Calculated properties

formula  case  functional  highest force resisting the escape of H from the surface [eV/Å]  upward displacement of the H atom at maximum force [Å]  polar emission angle as the H comes clear of the surface [°]  surface-parallel component of the H kinetic energy at escape [eV]  substrate kinetic energy as the hydrogen atom escapes from the surface [eV]  Δr_max of the slab atoms as the ejected H comes clear [Å]
monoclinic HfO₂(1̄11) hydroxylated with 2.3 nm⁻² terminal OH and 2.3 nm⁻² bridging OH  recoil ejection of H from the surface, 1.31 nm² slab at 0 K, outermost H with 1 bond to substrate O, launched at 5.892 eV along the outward normal, single run  r2SCAN molecular dynamics  5.46  0.62  57  0.47  0.05  0.18
Si₀.₅Ge₀.₅(100)-(2×1):H surface with one H bonded to each dimer atom  recoil ejection of H from the surface, PKA: outermost H, H-Ge bonds to the surface: 1, recoil energy 3.461 eV at polar angle 25° from the outward normal, random unblocked azimuth, 1.22 nm² cell, 0 K, single MD trajectory  r2SCAN molecular dynamics  2.55  0.48  46  0.19  0.02  0.03